{"compound": "α-Ta", "method": "r2SCAN", "remark": "not checked against measurements", "e-ph coupling constant": 1.01, "transport EPC constant λ_tr": 0.975, "logarithmic mean phonon energy, ω_log [meV]": 12.3, "measured": "electron–phonon coupling constant 0.69 (tunnelling)"}